Calculated properties

r2SCAN+rVV10 run on amorphous GeO2, reaction Ge-O + HCl → Ge-Cl + H-O of one molecule with one Ge-O bond, at one 1.75 Å bond picked for a low transition state, with the attacked Ge bonded to 4 O, and the leaving O to 2 Ge at an angle of 119° to the bond (remark: a learned potential made the glass) finished: calculated Γ-point band gap of the cell before the molecule is introduced = 3.92 eV, calculated Γ-point band gap of the supercell in the pre-reaction complex = 3.50 eV, calculated Γ-point electronic gap of the cell in the reaction's final state = 3.82 eV
r2SCAN+rVV10 run on originally adsorbate-free NiSi(010) (space group setting Pnma, shortest cell edge b) after an uptake of 28.3 F atoms/nm², periodic surface cell, 1.13 nm² in area (remark: a rebuilt layer, which a real surface needn't reach; the starting surface has a lower form) finished: number of broken back bonds per cell = 33
harmonic transition-state theory on rev-vdW-DF2 run on Al(CH3CH(CH2)CH3)(EtCp)* → Al(CH3CH(CH2)CH3)* + (EtCp)* at the Al/Ru-terminated RuAl(110) surface (remark: this method missed its lab check on barriers; an adsorbate's ring lies on the surface, and has nearly left its metal) finished: base-10 logarithm of the forward reaction rate constant in s⁻¹ at 200 °C = 11.4, base-10 logarithm of the forward reaction rate constant in s⁻¹ at 300 °C = 11.7, base-10 logarithm of the forward reaction rate constant in s⁻¹ at 400 °C = 11.9
rev-vdW-DF2 run on elementary step SiI3OH* + * → SiI3* + OH* on Si-terminated Mo5Si3(110) (remark: this method missed its lab check; the path may rise further; only an estimate, as no saddle converged) finished: transition-state energy relative to the gas-phase reactant = -0.83 eV
transition-state theory on RPBE with PBEsol's prefactor run on a single Sn adatom at a B step (with a triangular microfacet) of Pd(111) (remark: the same calculation in r2SCAN+rVV10 missed its lab check on barriers; the slab's magnetism may be an artefact) finished: terrace hopping rate per path at 25 °C = 1.5e+10 s⁻¹, terrace hopping rate per path at 100 °C = 3.8e+10 s⁻¹
hybrid DFT (HSE06) run on 3C-SiC (F-43m), Fe on Si's site, 3C polytype, charge +2, spin 1, about Td symmetry, nucleus: C with 1 Fe at 1.91 Å and 3 Si at 1.92 Å, 1.91 Å from the atom with the most spin, mean of 4 alike (remark: may be spin-contaminated) finished: ¹³C hyperfine A-tensor eigenvalue closest to zero = -6.20 MHz, ¹³C hyperfine tensor eigenvalue with the second-largest absolute value = -6.20 MHz, ¹³C hyperfine principal value A_zz (largest in magnitude) = -25.1 MHz, core-polarization correction to the ¹³C Fermi-contact hyperfine coupling = 9.86 MHz
DFT (r2SCAN) run on indium zinc oxide (amorphous, 5 In per 1 Zn), In atom (neighbours O at 2.13, 2.15, 2.16, 2.18, 2.25 and 2.26 Å; nearest metal In at 3.20 Å; 2.8 Å from the defect) at interstitial H (charge +1; as a hydroxyl; nearest metals In at 2.6 Å, In at 2.7 Å, In at 2.8 Å, In at 2.9 Å and In at 3.0 Å) (remark: not checked against measurements; a learned potential made the glass; without the cell's charged background, about 0.2 eV higher per unit of positive charge; with the core hole its sign may differ) finished: initial-state chemical shift of the In 1s binding energy from its mean in the defect-free film = -0.01 eV, In 1s binding energy shift in the initial-state approximation, relative to the same atom without the defect = 0.26 eV
RPBE on rescaled PBEsol geometries run on Cu (Fm-3m), atomic B_ads on the (111) face, unreconstructed vicinal (557) surface with A-type steps (close-packed, square microfacet), terrace width 12.4 Å, one B per 7.6 Å of step length, B in the hcp hollow site at the terrace center, bound to 3 terrace Cu atoms (remark: not checked against measurements) finished: energy relative to the most stable terrace site = 0.02 eV
r2SCAN+rVV10 run on N2/TiN(111) (Ti-terminated, clean), molecular adsorption, coverage 1.08 nm⁻² (remark: the slab's magnetism is unchecked; the slab's magnetism is probably much exaggerated) finished: energy cost of deforming the surface to its adsorbed geometry = 0.61 eV, distortion energy of the adsorbate, E_dist,ads = 2.89 eV, adsorbate-surface interaction energy E_int at the adsorbed geometry = -6.81 eV, nonlocal dispersion contribution to the adsorption energy = -0.18 eV, adsorption-induced change in zero-point energy = 0.05 eV, highest harmonic wavenumber of the adsorbate = 1056 cm⁻¹
RPBE at r2SCAN's lattice run on ferroelectric orthorhombic HfO2, defect pair of tantalum incorporated on the hafnium sublattice and interstitial hydrogen, charge -2, C1 symmetry, local vibrational mode: the 3rd highest of 3 finished: vibrational frequency in the harmonic approximation = 851 cm⁻¹
harmonic transition-state theory on r2SCAN+rVV10//rev-vdW-DF2 run on reaction Ir(CH2CHCHCH2)(Cp)* → Ir(CH2CHCCH2)(Cp)* + H* on Ir(211) precovered with 7.7 NH per nm², slab area 1.82 × 10⁻¹⁴ cm² per cell (remark: the same calculation in rev-vdW-DF2 missed its lab check on clean surfaces' barriers; the barrier may be too high, as the path starts above the reactants' lowest state; any barrier to entering the layer is left out; may be too fast, as any rise to the separated fragments isn't counted) finished: log10 of the probability of reaction per impinging gas molecule at 300 °C, provided the layer does not block it = 0.0
rev-vdW-DF2//r2SCAN+rVV10 run on α-cristobalite SiO2(101) surface with 4.9 single silanol groups/nm², reaction Zn-O-H* + Zr(NMe2)4 → Zn-O-Zr(NMe2)3* + HNMe2 (next cycle's ligand exchange; following O-H* + ZnMe2 → O-ZnMe* + CH4 and then O-ZnMe* + H2O → O-Zn(OH)* + CH4; the grafted Zn is bonded to one O and one OH of the surface), simulation box cross-sectional area: 1.63 nm2 (remark: not checked against measurements) finished: binding energy of the reactant to the surface (negative if bound) = -1.69 eV, energy of reaction ΔE_r (reactants and products both separated) = -1.44 eV, net energy change for adsorption plus surface reaction, starting from separated reactants and excluding product desorption = -2.65 eV, gaseous product desorption energy = 1.21 eV
HSE06 ΔSCF on r2SCAN+rVV10 geometries run on adsorbate-free β-Ga2O3(010), F atom (in F3Si; bonded to Si; one of 2 alike) of reacted SiF4 (split into F3Si (on Ga and O) and F (on Ga)), 0.73 nm⁻² coverage (remark: its lab check passed, but had no case like this; the surface is metastable, as it has a lower form; other products may be lower) finished: E_B(F 1s) (adsorbate-free surface E_vac = 0, calibrated to one experimental line) = 693.35 eV
DFT (r2SCAN) run on Si2CN4 (Aea2), magnesium incorporated on the carbon sublattice (remark: this charge state isn't settled) finished: nearest-neighbour Mg–N distance, charge state -1 = 1.92 Å, off-center displacement of Mg (charge state -1) = 1.57 Å, nearest-neighbour Mg–N distance, charge state -2 = 1.95 Å, off-center displacement of Mg (charge state -2) = 1.23 Å
PBEsol on HSE06 geometries run on monoclinic ZrO2 (P21/c), defect pair of chlorine incorporated on the oxygen sublattice and tantalum incorporated on the zirconium sublattice, charge 0, spin 1, on the O site with 3 Zr at a mean 2.09 Å, about C1 symmetry, nucleus: O with 1 Ta at 2.10 Å and 3 Zr at 2.14 to 2.27 Å, 2.1 Å from the atom with the most spin finished: a_iso(¹⁷O) = 1.29 MHz, uniaxial hyperfine constant b of the oxygen-17 nucleus (A∥ = a + 2b) = -3.19 MHz, ¹⁷O quadrupole coupling constant = -1.17 MHz, net spin within the atom's Voronoi cell = 0.090 electrons
DFT (PBEsol) run on ZnO, palladium diffusing interstitially, path: the lowest for long-range travel within one plane, charge +1 (remark: a rival form or path lies close; not checked against measurements) finished: ΔV_m (> 0 if the migration barrier rises under compression) = 0.1 Å^3
r2SCAN+rVV10 run on hydroxylated α-Al2O3(1-102) with terminal and bridging OH densities of 4.1 and 4.1 nm⁻², gain peak (mostly the O-H stretch of OH bonded to Al) in the infrared difference spectrum (after less before, reacting groups only, field normal to the surface, 20 cm-1 line width) of the step O-H* + HfCl4 → O-HfCl3* + HCl, computational cell 1.2 nm² in area (remark: such values missed their lab check in r2SCAN+rVV10; the product may have lower forms) finished: vibrational frequency in the harmonic approximation = 3876 cm⁻¹
optB88-vdW//rev-vdW-DF2 run on reaction CH3OH* + O* → CH3O* + OH* on Ru(10-15) precovered with 8.9 O per nm², slab area 1.35 × 10⁻¹⁴ cm² per cell (remark: not checked against measurements; the layer rearranges into a higher form than its reference, and a lower one may exist; the search may have missed a lower arrangement of the layer) finished: reaction energy at infinite separation of the adsorbed species = -0.31 eV
r2SCAN on r2SCAN+rVV10 geometries run on distorted, bare (100) slab of cubic TaN, F atom (bonded to Si) of intact adsorbed SiF4, 0.65 nm⁻² coverage (remark: the thin slab distorts; the surface is metastable, as it has a lower form; partly dissociated, with a bond stretched by over 18%) finished: net Bader charge of the fluorine atom in the ground state = -0.84 e, Q_Bader of F (final state, incl. core-hole charge) = -0.05 e, Bader electrons gained by the adsorbate upon core-hole creation (overestimates the charge transfer) = 0.53
PBEsol ΔSCF on r2SCAN geometries run on monoclinic HfO2(001) between Ti3AlC(001) electrodes, C atom (bonded to 5 Ti at 2.00 to 2.17 Å; 2.1 Å from the defect's centre; 2.0 Å into the electrode from the electrode's outer plane) at a Ti vacancy (4.1 Å into the electrode from the electrode's outer plane) in a stack (remark: atoms' shifts narrowly missed their lab check; one small model of the interface; the stack's own moments are left out) finished: C 1s chemical shift relative to the same atom in the absence of the defect = -0.38 eV, initial-state part of the defect-induced C 1s BE shift (same atom, with vs. without the defect) = -0.25 eV, final-state component of the C 1s CLS vs. the same atom in the defect-free cell = -0.13 eV
RPBE run on interstitial O diffusion along the Σ5 (310)[001] symmetric tilt boundary of CsCl-type RhAl (remark: not checked against measurements) finished: [001] migration barrier = 0.95 eV, [1-30] migration barrier = 3.09 eV, lowest activation energy for migration along the boundary minus that in the bulk = 0.58 eV, migration barrier in the easiest direction minus the bulk's, plus the segregation energy = -1.99 eV
DLPNO-CCSD(T)/CBS//B3LYP-D4 plus ωB97M-V/SMD solvation run on CH3C(O)OOH + SiF3(CH2SiH3) → CH3COOH + SiF3(OCH2SiH3) (in water), un-ionized molecules at 1 M in pure water, without explicit solvation (remark: checked against only a few measurements) finished: Gibbs free energy of reaction at 25 °C = -301.3 kJ mol⁻¹
HSE06 ΔSCF on r2SCAN geometries run on non-crystalline In–Ga–Zn oxide with [In]:[Ga]:[Zn] = 2:1:3, In atom (with a share of the trapped electrons; neighbours O at 2.18, 2.24, 2.30 and 2.30 Å; nearest metal Zn at 3.05 Å; 1.75 Å from the defect) at an O vacancy (charge 0; the missing O was bonded to 2 In and 1 Zn; nearest metals In at 1.7 Å, In at 2.2 Å, Zn at 2.4 Å, In at 3.0 Å and In at 3.1 Å) (remark: not checked against measurements; a learned potential made the glass) finished: In 3d core-level shift (CLS) from the mean In binding energy in the pristine film = -0.35 eV
r2SCAN+rVV10 run on 3-atom Cu cluster on the bare IrO2(110) surface, lowest-lying isomer found, unreacted with the support (remark: this method missed its lab check; may include a change of the surface itself; the thin slab distorts) finished: binding energy per atom relative to isolated adatoms (positive = bound) = 0.38 eV, E_(N−1) + E_1 − E_N (adsorbed clusters and isolated adatom) = 0.25 eV
HISS run on N vacancy near the interface of a Si3N4 layer on the polar faces of GaN, interface 1, GaN (0001) (Ga face)/amorphous Si3N4, d = 3.4 Å into the Si3N4 (remark: one site in one model; shallow levels aren't counted) finished: equilibrium trap charge state with the Fermi level at E_v of GaN = 1 e, stable charge state at the CBM of GaN = -1 e
ωB97M-V/SMD//B3LYP-D4 with no outer waters run on aqueous conversion of [Zr(C6H5O)(OH)(H2O)6]²⁺ (dodecahedral, singlet, ligand bound by 1 phenolic O) to [Zr(C6H5O)(OH)(H2O)5]²⁺ (pentagonal bipyramidal, singlet, ligand bound by 1 phenolic O), balanced by liquid water; ligand, in any protonation state: phenolate (remark: not checked against measurements) finished: standard ΔG at 25 °C = 11.9 kJ mol⁻¹
DFT (r2SCAN) run on Si migration along the fcc Al Σ11 (113)[1-10] symmetric tilt GB (remark: this method missed its lab check) finished: Si_Al–V_Al pair migration barrier along [1-10] = 0.39 eV, Si_Al–V_Al pair migration barrier along [33-2] = 0.76 eV, Si interstitial(cy) migration barrier along [1-10] = 0.73 eV, Si interstitial(cy) migration barrier along [33-2] = 0.94 eV
hybrid DFT (HSE06) run on interstitial oxygen in amorphous gallium zinc oxide (Ga:Zn = 2:1), mean across sites (remark: a learned potential made the glass; not checked against measurements; a lower hop is often missed) finished: lowest single-hop barrier (charge -2, the spare oxide ion moves on) = 0.98 eV
rev-vdW-DF2 run on C(ads) on Mo(110) predosed with Br to 6.2 atoms per nm², slab area 1.12 × 10⁻¹⁴ cm² per cell (remark: this method missed its lab check on clean surfaces) finished: ΔE_form (ref. CH4(g) and H2(g)) = 0.95 eV, change in E_ads with respect to the pristine surface (positive = less strongly bound) = 0.08 eV
HSE06 on r2SCAN+rVV10 geometries run on yttrium-doped wurtzite AlN (33.3% of cation sites), (0001) film, 0% biaxial strain, one Al32Y16N48 SQS, lowest-barrier unconstrained switching path found, 48 f.u. finished: calculated E_g (at the transition state) = 3.83 eV
ωB97M-V/C-PCM//B3LYP-D4 run on Si-Si bond oxidation of SiH(OSiH3)(SiH3)-SiH3 (cluster model of silicon's native oxide) by H2O2 with HCl in aqueous solution, +3 explicit H2O, [preassociated etchant] = 1 M, one-step oxidation (remark: this method missed its lab check) finished: Gibbs energy change ΔG for forming the prereaction complex from the separated reactants at 25 °C = 36.4 kJ mol⁻¹, Gibbs energy of the transition state relative to the separated reactants (2 Si-O bonds form, Si-Si breaks, O-O breaks and 2 H transfers, 25 °C) = 119.1 kJ mol⁻¹, ΔG_PC relative to isolated reactants (T = 25 °C) = -506.7 kJ mol⁻¹
RPBE//r2SCAN+rVV10 run on YF3(010) with one added YF3 unit, reaction Y(acac)2* + F* → YF(acac)2(g) at the added Y atom (originally bonded to 6 F), 1.66 nm² cell (remark: not checked against measurements) finished: E_des of the etch product = -0.25 eV